Simulation summary

Ru2ZnGe(110) (P4/mmm, tetragonal), t_film = 6.3 Å | r²SCAN+rVV10 | WF: 4.77 eV
Hf2TiIrSi4 (Pm, monoclinic) | DFT-LDA | density of states within about 0.4 eV of the Fermi energy: 0.478 states/eV per atom